Simulation summary

compound & space group & case & functional & remark & result \\
\hline
InRhF6 & R-3 & Ru substituting for Rh, 1 in 4 & r2SCAN & - & M_tot per cell 1 Bohr magnetons; maximum spin magnetic moment on a single atom 0.881 Bohr magnetons \\
Ba3Ti2SnO9 & Cmm2, orthorhombic & neutral O vacancy defect (VO) (next to 2 Ti), 30-atom supercell & r2SCAN & - & M_tot per cell 2 Bohr magnetons; maximum spin magnetic moment on a single atom 0.264 Bohr magnetons \\
Ga2S2Te & I41md & Se substituting for Ga, 1 in 12 & PBEsol & - & M_tot per cell 1 Bohr magnetons; maximum spin magnetic moment on a single atom 0.153 Bohr magnetons \\
Y2I3 & C2/m, monoclinic & neutral Y vacancy defect (VY) (9-fold site), 30-atom supercell & r2SCAN & - & M_tot per cell 3 Bohr magnetons; maximum spin magnetic moment on a single atom 0.550 Bohr magnetons \\
CdZnS2 & Pmm2, orthorhombic & S-site P (PS) (next to 4 Cd), 1 of 12 replaced & M06-SX & doubtful & M_tot per cell 0.500 Bohr magnetons; maximum spin magnetic moment on a single atom 0.122 Bohr magnetons \\
Fr3FeF6 & Fm-3m, cubic & Fe-site Mg (MgFe), 1 of 4 replaced & PBEsol & - & M_tot per cell 14 Bohr magnetons; maximum spin magnetic moment on a single atom 3.757 Bohr magnetons \\
Ti2MnTe6 & P-3m1 & neutral Ti-on-Mn antisite, 36-atom cell & HSE12 & - & M_tot per cell 10.55 Bohr magnetons; maximum spin magnetic moment on a single atom 4.115 Bohr magnetons \\
thortveitite-type indium digermanate & C2/m, monoclinic & In-site Fe (FeIn), 1 of 8 replaced & PBEsol & - & M_tot per cell 5 Bohr magnetons; maximum spin magnetic moment on a single atom 3.910 Bohr magnetons \\
Si2CN4 & Pc & Mg substituting for Si, 1 in 8 & SCAN & - & M_tot per cell 2 Bohr magnetons; maximum spin magnetic moment on a single atom 0.340 Bohr magnetons \\
Cs2UO4 (cesium monouranate) & Cmmm, orthorhombic & neutral U vacancy defect (VU), 28-atom supercell & PBEsol & - & M_tot per cell 6 Bohr magnetons \\
rock-salt BaO & Fm-3m & Ce substituting for Ba, 25% Ce & WC & doubtful: the moment doesn't fit the electron count, so bands are partly filled on this k-mesh & M_tot per cell 1.373 Bohr magnetons; maximum spin magnetic moment on a single atom 0.928 Bohr magnetons \\
Cu2ZnSnS4 (copper zinc tin sulfide) & I-4, tetragonal & Sn-site Co (CoSn), 1 of 5 replaced & PBEsol & - & M_tot per cell 1 Bohr magnetons; maximum spin magnetic moment on a single atom 1.122 Bohr magnetons \\
Ti4VPd3 & P4/mmm, tetragonal & neutral Pd vacancy defect (Va_Pd) (site 2 of 2), 32-atom supercell & PBEsol & doubtful & M_tot per cell 0.295 Bohr magnetons; maximum spin magnetic moment on a single atom 0.171 Bohr magnetons \\
Ge2SSe3 & Cm, monoclinic & Se-site As (AsSe) (site 3 of 3), with 5.56% arsenic & rVV10 & - & M_tot per cell 1 Bohr magnetons; maximum spin magnetic moment on a single atom 0.373 Bohr magnetons \\
PbSi2C3 & P3m1, trigonal & neutral C vacancy defect (VC) (site 3 of 6), 36-atom supercell & rSCAN & doubtful: the moment doesn't fit the electron count, so bands are partly filled on this k-mesh & M_tot per cell 2.107 Bohr magnetons; maximum spin magnetic moment on a single atom 0.195 Bohr magnetons \\
CsGdS2 & P63/mmc, hexagonal & neutral Gd vacancy defect (VGd), 32-atom supercell & HSE06 & doubtful: the run may have ended in a false, metastable or unconverged electronic or spin state & M_tot per cell 46 Bohr magnetons \\
In2Ga4PAs5 & P3m1, trigonal & In-site Ge (GeIn) (next to 1 As and 3 P), 1 of 8 replaced & PBEsol & doubtful & M_tot per cell 0.333 Bohr magnetons; maximum spin magnetic moment on a single atom 0.041 Bohr magnetons \\
Mg2MoInO6 & R3, rhombohedral & Mg-site Li (LiMg) (site 1 of 2), 1 of 8 replaced & r2SCAN & - & M_tot per cell 3 Bohr magnetons; maximum spin magnetic moment on a single atom 0.522 Bohr magnetons \\
tetragonal strontium titanium oxide & - & Ti-site Lu (LuTi), 1 of 8 replaced & HSE06 & doubtful & M_tot per cell 1 Bohr magnetons \\
C & Fd-3m & Be substituting for C, 1 in 54 & mBJ & doubtful & M_tot per cell 2 Bohr magnetons \\
K3B6O10Cl & R3m & Ba substituting for K, 1 in 9 & MS-PBEl & - & M_tot per cell 0.999 Bohr magnetons; maximum spin magnetic moment on a single atom 0.196 Bohr magnetons \\
RbAuSe & Cmcm, orthorhombic & Au-site Pb (PbAu), 1 of 8 replaced & PBEsol & - & M_tot per cell 1 Bohr magnetons; maximum spin magnetic moment on a single atom 0.195 Bohr magnetons \\
In6GaNAs6 & P1, triclinic & neutral As antisite on the In site (AsIn) (site 3 of 6), 42-atom supercell & HSE06 & doubtful & M_tot per cell 0.500 Bohr magnetons; maximum spin magnetic moment on a single atom 0.064 Bohr magnetons \\
Bi2Fe4O9 & Pbam, orthorhombic & O-site S (SO) (site 3 of 4), 1 of 18 replaced & r2SCAN & not the ground state & M_tot per cell 40 Bohr magnetons; maximum spin magnetic moment on a single atom 4.071 Bohr magnetons \\
HfSnPtS6 & - & Pt-site Sb (SbPt) in a sheet, 1 of 4 replaced & HSE06 & doubtful & M_tot per cell 1 Bohr magnetons \\
MnFe9CoPt & P4mm, tetragonal & Fe-site Ag (AgFe) (site 2 of 6), 1 of 18 replaced & r2SCAN & doubtful & M_tot per cell 59.85 Bohr magnetons \\
Mg3Cd2ZnS6 & P3m1, trigonal & Zn-site Ga (GaZn), 1 of 4 replaced & r2SCAN & doubtful: the moment doesn't fit the electron count, so bands are partly filled on this k-mesh & M_tot per cell 0.778 Bohr magnetons; maximum spin magnetic moment on a single atom 0.183 Bohr magnetons \\
Sc7CoCl12 & R-3, rhombohedral & Sc-site Ca (CaSc) (next to 5 Cl and 1 Co), 1 of 14 replaced & r2SCAN & - & M_tot per cell 1 Bohr magnetons; maximum spin magnetic moment on a single atom 0.209 Bohr magnetons \\
Ga4P3Sb & P3m1, trigonal & neutral P vacancy defect (VP) (site 3 of 3), 32-atom supercell & HSE06 & doubtful & M_tot per cell 0.500 Bohr magnetons; maximum spin magnetic moment on a single atom 0.095 Bohr magnetons \\
PdSe6Cl2 & P21/c, monoclinic & Se-site Sb (SbSe) (site 1 of 3), 1 of 24 replaced & rVV10 & - & M_tot per cell 1 Bohr magnetons; maximum spin magnetic moment on a single atom 0.283 Bohr magnetons \\
MgCu2SiS4 & Pmn21 & Cr substituting for Cu, 1 in 8 & optB88-vdW & - & M_tot per cell 5 Bohr magnetons; maximum spin magnetic moment on a single atom 4.325 Bohr magnetons \\
double perovskite Ca2FeOsO6 & P21/c & neutral Os-on-Fe antisite, 40-atom cell & r2SCAN+rVV10 & doubtful & M_tot per cell 24 Bohr magnetons; maximum spin magnetic moment on a single atom 3.973 Bohr magnetons \\